Calculated properties

When CoHfNiSi2(100) surface (space group No. 119) (3.7-Å-thick slab) is calculated with DFT-PBE, the mean distance to the closest neighbouring atom is 2.258 Å, the distance between the top and bottom atomic planes of the slab is 3.042 Å and the shortest interatomic distance d_min is 2.208 Å.
We ran PBE+D3(BJ) on a neutral missing molybdenum atom (VMo) in ordered W0.5Mo0.5Se2 (space group No. 187) (biaxially strained by -1.2% in the (0001) plane, supercell of 24 atoms, pure-element chemical potentials) and found that its E_form is 5.21 eV.
When AsIn2Pt8 (space group No. 123) is calculated with DFT-PBEsol, the N(E) within ~0.4 eV of EF is 0.462 states/eV per atom.
When Ni3Pd2PtSi3(010) surface (space group No. 38) (10.6-Å-thick slab) is calculated with DFT-PBEsol (remark: doubtful: it includes the strain energy of another functional's geometry), the surface energy γ is 2.14 J m-2.
When the (010) surface of Fe3Co2Ni (space group Cmmm) (17.5 Å film) is calculated with RPBE, the calculated energy band gap is 0.00 eV.
When AgGaSeS (space group I212121) is calculated with rSCAN (remark: doubtful: it includes the strain energy of another functional's geometry), the mixing energy relative to AgGaS2 and AgGaSe2 in the I-42d structure is 4.886 meV/atom.
When ordered Sn0.25Si0.25Ge0.5 (space group No. 156) is calculated with DFT-PBEsol, the unit-cell parameter a is 4.126 Å and the c is 20.23 Å.
We ran DFT-r2SCAN on BiGaIrNi(100) surface (space group No. 31) (3.9-Å-thick slab) and found that its vacuum work function is 4.07 eV.
When Cd3S2Se(11-20) surface (space group No. 156) (8.5-Å-thick slab) is calculated with revPBE, the calculated energy band gap is 1.69 eV.
We ran DFT-PBEsol on a neutral missing oxygen atom (VO) in tungsten(IV) oxide (space group No. 63) (cell size N_atoms = 24) (remark: doubtful: the average over energy may be far from the value at the Fermi level itself, and can even change the other way) and found that its N(E) within ~0.4 eV of EF is 0.695 states/eV per atom.
When BS3Tl(010) surface (space group No. 14) (5.9-Å-thick slab) is calculated with r2SCAN+rVV10, the valence band maximum below the vacuum level is 4.93 eV.
We ran DFT-r2SCAN on Sn substituting for Sb (site 2 of 3) in In6PSb5 (space group P-3m1) (20% Sn) and found that its unit-cell parameter a is 4.169 Å, its c is 21.53 Å, its ⟨d⟩ from the doped site to its 6 NNs is 3.101 Å and its ΔV_atom/V_atom is 0.182 %.
When Al3GaAs4 (space group Pm-3m) is calculated with DFT-PBE (remark: doubtful), the mixing energy relative to AlAs and GaAs in the Fm-3m structure is 3.117 meV/atom.
When substitutional indium on the silicon site (InSi) (site 5 of 5) in ordered Ge0.5Si2.5N4 (space group No. 6) (1 of 15 replaced) is calculated with DFT (LDA) (remark: doubtful: it includes the strain energy of another functional's geometry), the ΔE_sub is 6.01 eV.
We ran PET-MAD-S 1.6 (machine-learned potential) on N2NbZr (space group No. 187) and found that its average volume per atom is 11.3 A^3/atom.
We ran DFT-PBEsol on L12 AuCu3(111) surface (4.3-Å-thick slab) and found that its surface energy γ is 1.39 J m-2.
When a neutral missing boron atom (VB) (site 1 of 4) in B8CrW (space group No. 12) (vs. pure elements, 30 atoms/cell) is calculated with PET-MAD-S 1.6 (machine-learned potential), the E_form is 2.25 eV.
When CaGaN (space group No. 129) is calculated with DFT-PBEsol, the N(E) within ~0.2 eV of EF is 0.146 states/eV per atom.
When substitutional cadmium on the magnesium site (CdMg) in GeMgO6SiZn (space group No. 146) (1 of 4 replaced) is calculated with PET-OMat-S+D3(BJ) (machine-learned potential), the ΔE_sub is 4.27 eV.
We ran PBE0@PBE on ordered Hf0.5Zr0.5O2(010) surface (space group No. 11) (5.4-Å-thick slab) and found that its valence band maximum below the vacuum level is 8.16 eV.
When neutral indium on the arsenic site (InAs) in AsIn3P2 (space group No. 25) (cell size N_atoms = 24) is calculated with DFT-HSE06 (remark: doubtful: the moment doesn't fit the electron count, so bands are partly filled on this k-mesh), the calculated E_LUMO − E_HOMO is 0.000 eV, the net spin magnetic moment per cell is 0.999 μ_B and the highest spin magnetic moment among all atomic sites is 0.161 μ_B.
When a neutral W vacancy in WZrS4 (space group P-6m2) (24-atom cell, from the pure elements) is calculated with vdW-DF (remark: doubtful: it includes the strain energy of another functional's geometry), the E_form is 5.18 eV.
We ran DFT-PBEsol on the (010) surface of AlGaPAs (space group Pmc21) (20.4 Å film) and found that its valence band maximum below the vacuum level is 5.16 eV.
When substitutional niobium on the tungsten site (NbW) in tungstic oxide (space group No. 129) (with 12.5% niobium) is calculated with DFT-r2SCAN, the unit-cell parameter a is 5.352 Å, the ⟨d⟩ from the doped site to its 6 NNs is 1.984 Å and the ΔV_atom/V_atom is 1.178 %.